According to PBE, Pb3HfNb2O9 [Cmmm] has a density of states within about 0.4 eV of the Fermi level of 0.309 states/eV per atom.
According to r2SCAN, RbFe2Bi2 [I4/mmm] (spins alternating (100) planes) has a density of states within about 0.4 eV of the Fermi level of 0.589 states/eV per atom and a largest spin moment on one atom of 2.843 μB.